Computed values

When orthorhombic Pt2CoFe in Pmm2, no. 25 is calculated with PET-OMat-S (machine-learned potential), the Hill shear modulus is 107.0 GPa, the E_Hill is 229.7 GPa, the largest normal-mode wavenumber at the simulation cell's Brillouin-zone center is 245.1 1/cm, the ν (Hill average) is 0.073, the longitudinal wave velocity of the polycrystalline aggregate is 3.847 km/s and the S-wave velocity of the polycrystalline material is 2.610 km/s.
When tetragonal Mg2AuAgY4 in P4/mmm, no. 123 (superlattice with a 1 + 1 repeat) is calculated with PET-OMat-S (machine-learned potential), the Hill shear modulus is 23.03 GPa, the E_Hill is 60.52 GPa, the ν (Hill average) is 0.314, the longitudinal wave velocity of the polycrystalline aggregate is 3.817 km/s, the S-wave velocity of the polycrystalline material is 1.988 km/s and the θ_D from elastic constants is 225.7 K.
We ran EAM (force field) on orthorhombic NiAg in Cmmm, no. 65 and found that its Hill shear modulus is 33.69 GPa, its E_Hill is 91.99 GPa, its largest normal-mode wavenumber at the simulation cell's Brillouin-zone center is 263.0 1/cm, its ν (Hill average) is 0.365, its longitudinal wave velocity of the polycrystalline aggregate is 4.075 km/s and its S-wave velocity of the polycrystalline material is 1.879 km/s.
We ran SevenNet-0 (machine-learned potential) on La2Pd2Ga4SiGe in Pmn21 (2 + 2 superlattice) and found that its Hill shear modulus is 20.02 GPa, its E_Hill is 55.80 GPa, its ν (Hill average) is 0.394, its longitudinal wave velocity of the polycrystalline aggregate is 3.971 km/s, its S-wave velocity of the polycrystalline material is 1.663 km/s and its θ_D from elastic constants is 206.4 K.
When cubic Al4ScLa in F-43m, no. 216 (superlattice with a 1 + 1 repeat) is calculated with SevenNet-0 (machine-learned potential), the Hill shear modulus is 24.20 GPa, the E_Hill is 65.76 GPa, the largest normal-mode wavenumber at the simulation cell's Brillouin-zone center is 320.6 1/cm, the ν (Hill average) is 0.359, the longitudinal wave velocity of the polycrystalline aggregate is 5.281 km/s and the S-wave velocity of the polycrystalline material is 2.478 km/s.
We ran r2SCAN meta-GGA on hexagonal ordered FrZn0.5Cd0.5As in P-6m2, no. 187 (superlattice with a 1 + 1 repeat) and found that its Hill shear modulus is 16.87 GPa, its E_Hill is 42.47 GPa, its elastic stiffness constant C11 is 69.50 GPa, its elastic stiffness constant C12 is 29.58 GPa, its elastic stiffness constant C13 is 8.36 GPa and its elastic stiffness constant C33 is 45.37 GPa.
We ran EAM (force field) on rhombohedral AlNiCoTa in R-3m, no. 166 (superlattice with a 2 + 2 repeat) and found that its Hill shear modulus is 21.47 GPa, its E_Hill is 61.09 GPa, its ν (Hill average) is 0.423, its longitudinal wave velocity of the polycrystalline aggregate is 4.036 km/s, its S-wave velocity of the polycrystalline material is 1.476 km/s and its θ_D from elastic constants is 208.4 K.
We ran r2SCAN meta-GGA on MnPtNi6 in P4/mmm (1 + 1 superlattice) (remark: doubtful) and found that its Hill shear modulus is 97.17 GPa, its E_Hill is 251.4 GPa, its orbital magnetic moment μ_L of the most magnetic species is 0.010 μ_B, its ν (Hill average) is 0.294, its longitudinal wave velocity of the polycrystalline aggregate is 5.550 km/s and its S-wave velocity of the polycrystalline material is 3.000 km/s.
We ran PET-OMat-S (machine-learned potential) on B2 MnNi in Pm-3m, no. 221 and found that its Hill shear modulus is 49.28 GPa, its E_Hill is 134.2 GPa and its ν (Hill average) is 0.362.
We ran SevenNet-0 (machine-learned potential) on hexagonal CuScSi in P63/mmc, no. 194 and found that its Hill shear modulus is 40.62 GPa, its E_Hill is 107.2 GPa, its elastic stiffness constant C11 is 202.5 GPa, its elastic stiffness constant C12 is 93.70 GPa, its elastic stiffness constant C13 is 81.02 GPa and its elastic stiffness constant C33 is 87.40 GPa.
We ran MACE-MPA-0 (machine-learned potential) on tetragonal AuPtTaMg in P4mm, no. 99 (superlattice with a 3 + 3 repeat) and found that its Hill shear modulus is 57.11 GPa, its E_Hill is 150.4 GPa, its ν (Hill average) is 0.317, its longitudinal wave velocity of the polycrystalline aggregate is 3.801 km/s, its S-wave velocity of the polycrystalline material is 1.969 km/s and its θ_D from elastic constants is 256.0 K.
We ran PET-MAD-S 1.6 (machine-learned potential) on Pd2AuZn in P4/mmm and found that its Hill shear modulus is 54.35 GPa, its E_Hill is 144.5 GPa, its elastic stiffness constant C11 is 196.0 GPa, its elastic stiffness constant C12 is 92.63 GPa, its elastic stiffness constant C13 is 127.9 GPa and its elastic stiffness constant C33 is 185.5 GPa.
When monoclinic Pd3Ni3Co2Fe2 in Pc, no. 7 (superlattice with a 2 + 2 repeat) is calculated with EAM (force field), the Hill shear modulus is 46.67 GPa, the E_Hill is 127.2 GPa, the ν (Hill average) is 0.362, the longitudinal wave velocity of the polycrystalline aggregate is 4.729 km/s, the S-wave velocity of the polycrystalline material is 2.197 km/s and the θ_D from elastic constants is 317.9 K.
When tetragonal PtSrSi2Ge in I4mm, no. 107 is calculated with PET-OMAD-S (machine-learned potential), the Hill shear modulus is 41.77 GPa, the E_Hill is 109.0 GPa, the elastic stiffness constant C11 is 140.4 GPa, the elastic stiffness constant C12 is 62.27 GPa, the elastic stiffness constant C13 is 70.45 GPa and the elastic stiffness constant C33 is 148.2 GPa.
We ran DFT (PBEsol) on monoclinic MgCaRbCsSb2 in Pm, no. 6 (superlattice with a 2 + 2 repeat) and found that its Hill shear modulus is 11.24 GPa, its E_Hill is 28.43 GPa, its ν (Hill average) is 0.265, its longitudinal wave velocity of the polycrystalline aggregate is 3.004 km/s, its S-wave velocity of the polycrystalline material is 1.699 km/s and its θ_D from elastic constants is 168.2 K.
We ran DFT (PBEsol) on trigonal ordered Sr0.5Ca0.5AgAs in P-3m1, no. 164 and found that its Hill shear modulus is 33.94 GPa, its E_Hill is 85.47 GPa, its elastic stiffness constant C11 is 140.1 GPa, its elastic stiffness constant C12 is 60.25 GPa, its elastic stiffness constant C13 is 28.50 GPa and its elastic stiffness constant C33 is 67.06 GPa.